| Formula | Space group | Case | Method | Remark | Result |
|---|---|---|---|---|---|
| IrLa₂(101̄0) surface | P3̄m1, No. 164 | 3.6 Å thick film | rev-vdW-DF2 | - | work function 3.17 eV |
| Heusler AlCo₂Ti | - | Zr_Ti, 1 of 8 replaced | r2SCAN | - | density of states within about 0.4 eV of the Fermi energy 0.356 states/eV per atom; spin polarization near E_F 81.72 %; cell spin magnetic moment 8 Bohr magnetons; highest spin magnetic moment among all atomic sites 0.825 Bohr magnetons |
| Pt5Ni4 | C2/m | (100) surface, 8.0 Å film | PBEsol | - | surface energy per unit area 2.29 J/m2 |
| Al₂Ga₂NP₃(112̄0) surface | P3m1, No. 156 | 7.3 Å thick film | HSE12 | doubtful: it includes the strain energy of another functional's geometry | surface energy per unit area 0.45 J/m2 |
| PdZrSb | Pnma, No. 62 | neutral Zr_Pd, 24-atom simulation cell, with respect to the elemental phases | optB88-vdW | doubtful: it includes the strain energy of another functional's geometry | defect formation enthalpy ΔH_f 1.23 eV |
| Cs4AsI | R-3m | Ge substituting for As, 1 in 4 | PBEsol | - | density of states within about 0.4 eV of the Fermi energy 0.559 states/eV per atom |
| TiIrCoAl | P4mm | neutral Ir vacancy, 32-atom cell, from the pure elements | r2SCAN | - | defect formation enthalpy ΔH_f 1.50 eV |
| RhKSe₂(101̄0) surface | P3̄m1, No. 164 | 9.9 Å thick film | LAK | - | electron affinity 3.57 eV |